Simulation summary

When the gas-phase ion-pair formation e⁻ + Se(NH2)(NEtMe) → Se(NEtMe)⁺ + NH2⁻ + e⁻ is calculated with PBE0-D3(BJ)//ωB97X-D3(BJ) (remark: not checked against measurements), the 0 K thermochemical limit for the reaction is 9.23 eV.
We ran B2GP-PLYP-D3(BJ)//ωB97X-D3(BJ) on the ion-pair process e⁻ + SnCl3(OSiH3)(g) → SnCl3⁻(g) + SiH3O⁺(g, rearranged) + e⁻ (remark: not checked against measurements) and found that its 0 K thermochemical limit for the reaction is 5.85 eV.
We ran r2SCAN-D4//ωB97X-D3(BJ) on the gas-phase dissociative electron attachment e⁻ + GaMe(SH) → Ga(SH)⁻ + CH3 (remark: not checked against measurements) and found that its 0 K thermochemical limit for the reaction is 0.75 eV.
When the gas-phase ion-pair formation e⁻ + PtCl3 → PtCl2⁺ + Cl⁻ + e⁻ is calculated with ωB97M-V//ωB97X-D3(BJ) (remark: not checked against measurements), the 0 K thermochemical limit for the reaction is 8.81 eV.
When the gas-phase dissociative electron attachment e⁻ + TaF4(SMe) → TaF3(SMe)⁻ + F is calculated with ωB97M-V//ωB97X-D3(BJ) (remark: not checked against measurements), the 0 K thermochemical limit for the reaction is 4.32 eV.
We ran r2SCAN-D4//ωB97X-D3(BJ) on ScI2⁻ formation through loss of neutral OH in DEA to gaseous ScI2(OH) (remark: not checked against measurements) and found that its 0 K thermochemical limit for the reaction is 3.80 eV.
We ran ωB97M-V//ωB97X-D3(BJ) on the gas-phase dissociative ionization e⁻ + Hf(vinyl)4 → Hf(vinyl)3 + C2H3⁺ + 2 e⁻ (remark: not checked against measurements) and found that its 0 K thermochemical limit for the reaction is 12.19 eV.
When the gas-phase dissociative ionization e⁻ + MoCl4(OEt) → MoCl3(OEt) + Cl⁺ + 2 e⁻ is calculated with B2GP-PLYP-D3(BJ)//ωB97X-D3(BJ) (remark: not checked against measurements), the 0 K thermochemical limit for the reaction is 15.45 eV.
When the electron-induced cleavage of a free Ir(CO)3 molecule into neutral Ir(CO)2, the CO⁺ fragment ion and 2 outgoing electrons is calculated with ωB97M-V//ωB97X-D3(BJ) (remark: not checked against measurements), the 0 K thermochemical limit for the reaction is 15.41 eV.
When dissociative electron attachment to gas-phase BiCl3 yielding Cl⁻ and BiCl2 is calculated with CCSD(T)//ωB97X-D3(BJ) (remark: not checked against measurements), the 0 K thermochemical limit for the reaction is -0.48 eV.
We ran B2GP-PLYP-D3(BJ)//ωB97X-D3(BJ) on the gas-phase dissociative ionization e⁻ + Al(MeCp)Me2 → Al(MeCp)Me⁺ + CH3 + 2 e⁻ (remark: not checked against measurements) and found that its 0 K thermochemical limit for the reaction is 8.13 eV.
When CoI2⁺ formation from gas-phase CoI3 (e⁻ + CoI3 → CoI2⁺ + I + 2e⁻) is calculated with r2SCAN-D4//ωB97X-D3(BJ) (remark: not checked against measurements; includes a large, rough spin-orbit shift; a ground state's spin is unsure), the 0 K thermochemical limit for the reaction is 10.41 eV.